Computed values

Formula & Space group & Case & Functional & Remark & Result & experiment \\
\hline
KNaNiF$_4$ & I4mm & - & PBEsol & - & enthalpy of formation -2.25 eV/atom & - \\
Na4CuPdF8 & P-1 & +2.4% biaxial strain in the (001) plane & PBEsol & - & maximum spin magnetic moment on a single atom 0.692 μ_B; energy difference ΔE with respect to the unstrained lattice 2.565 meV atom⁻¹; mean in-plane stress (negative in compression) 1.240 GPa & - \\
Co$_2$Cu & P-3m1 & biaxially strained by -1% in the (0001) plane & PBEsol & - & N(E) within ~0.2 eV of E$_F$ 0.764 states/eV per atom; mean Fermi speed 3.666 10⁵ m/s; spin polarization near the Fermi level -55.89 %; maximum spin magnetic moment on a single atom 1.551 μ_B; mean in-plane stress (negative in compression) -4.850 GPa & - \\
w-BN & P63mc & - & HSE06 & - & computed band gap 6.58 eV & BN (hexagonal, P63/mmc): band gap = 6.4 eV (approximate) \\
In$_3$GaAsBi$_3$ & Pmm2 & - & PET-OMat-S (machine-learned potential) & without LO-TO splitting & highest-frequency Γ mode without LO–TO splitting 181 cm⁻¹ & - \\
ScBN2 & P4/mmm & - & PBEsol & - & mean Fermi speed 4.715 10⁵ m/s & - \\
B$_4$Ge & R-3m & - & LDA & - & enthalpy of formation 0.30 eV/atom & - \\
ZrTiPd$_2$Si$_4$ & Pm & - & PBEsol & - & V/N 15.4 Å³/atom & - \\
NiPt$_3$Si$_4$ & Pm & - & PBE & - & V/N 14.6 Å³/atom & - \\
HfSnSe2Te2 & - & sheet & AM05 & doubtful & electron work function 5.36 eV & - \\
HfZrI$_8$ & P2 & - & HSE06 & - & computed band gap 2.62 eV & - \\
Hf$_5$N$_5$O$_2$ & C2/m & - & PBEsol & - & N(E) within ~0.4 eV of E$_F$ 0.123 states/eV per atom & - \\
half-Heusler ZrCoSb & - & - & MACE-MPA-0 (machine-learned potential) & - & enthalpy of formation -0.71 eV/atom & - \\
bismuth selenide chloride (BiSeCl) & Pnma & [010]–[001] shear strain: +3.38% & MACE-MPA-0+D3(BJ) (machine-learned potential) & - & energy difference ΔE with respect to the unstrained lattice 1.384 meV atom⁻¹; τ 0.485 GPa & - \\
rubidium hexafluoroarsenate(V) (RbAsF$_6$) & R-3 & - & PBE & - & Voigt–Reuss–Hill shear modulus 5.63 GPa; polycrystalline Young's modulus (Hill) 14.10 GPa; single-crystal elastic constant C11 18.28 GPa; single-crystal elastic constant C12 4.57 GPa; single-crystal elastic constant C13 3.89 GPa & - \\
InBe$_4$Au$_3$ & R3 & - & MACE-MPA-0 (machine-learned potential) & - & single-crystal elastic constant C44 33.21 GPa; ν$_{VRH}$ 0.399; polycrystalline longitudinal sound velocity 3.920 km s⁻¹; polycrystalline transverse sound velocity 1.610 km s⁻¹; elastic Debye temperature θ$_D$ 227.4 K & - \\
SiGe & P3m1 & biaxially strained by -3% in the (11-20) plane & LDA & - & computed band gap 0.00 eV & Si0.5Ge0.5 (alloy, amorphous): optical gap = 1.45 eV (film, hydrogenated a-Si,Ge:H, about 50 at.% Ge, glow discharge, Tauc plot) \\
CuCo$_4$Ni$_3$ & P-4m2 & - & MACE-MPA-0 (machine-learned potential) & - & single-crystal elastic constant C44 139.0 GPa; ν$_{VRH}$ 0.281; polycrystalline longitudinal sound velocity 6.201 km s⁻¹; polycrystalline transverse sound velocity 3.425 km s⁻¹; elastic Debye temperature θ$_D$ 509.4 K & - \\
MgIn$_3$ & P4/mmm & relaxed from Cmmm & SevenNet-l3i5 (machine-learned potential) & - & enthalpy of formation -0.04 eV/atom & - \\
Li$_6$In$_5$Sn & P3m1 & - & SevenNet-0 (machine-learned potential) & - & lowest zone-center optical phonon frequency (negative if imaginary) 14.66 cm⁻¹ & - \\
VWO5 & I4mm & - & LDA & - & N(E) within ~0.2 eV of E$_F$ 0.311 states/eV per atom & - \\
PdNi$_2$ & P6$_3$/mmc & - & PBE & - & net spin moment 0.56 Bohr magnetons per atom & - \\
CaSrZr$_2$O$_6$ & P4/mmm & - & rigid-ion Morse (force field) & - & V/N 14.2 Å³/atom & - \\
CoNiIn & P3m1 & biaxially strained by +1% in the (0001) plane & PBEsol & - & a-axis length 4.245 angstrom; unit cell dimension c 5.172 angstrom; density 9.563 g/cm3; mean NN distance 2.527 angstrom; minimum first-shell distance around Co 2.496 angstrom; distance from cobalt to the furthest atom in its first coordination sphere 3.017 angstrom & - \\